Simulation summary

trigonal Pt₄S₃Te₅ (P3m1), neutral vacancy on the platinum sublattice (site 4 of 4), 36-atom cell | r2SCAN+rVV10 | density of states N(E) averaged over approximately EF ± 0.4 eV 0.372 states/eV per atom
hexagonal intermetallic Sc₃RhIn₃Sn₂ (P-62m), (10-10) face, 12.7 Å film | DFT-HSE06 | computed VBM–CBM gap 0.0 eV
monoclinic W₄MoS₇Se₃ (Cm) | r2SCAN+rVV10 | lattice parameter a 27.36 Å | unit-cell parameter b 3.212 Å | c-axis length 6.638 Å
tetragonal intermetallic Ti₄CrPd₃ (P4/mmm), (110) face, 4.1 Å film | PBEsol+SOC | work function Φ 4.0 eV